Task: estimate the DFT-PBE result for the (100) surface of Mg2Zn3O5 [C2/m] (3.4 Å film).
Answer: surface energy 0.82 J/m²

Task: estimate the DFT-PBE result for tetragonal ordered InP0.4As0.4Sb0.2(1 0 0) [I-4m2, tetragonal] (slab thickness = 4.3 Å) (remark: doubtful: it includes the strain energy of another functional's geometry).
Answer: surface energy 0.37 J/m²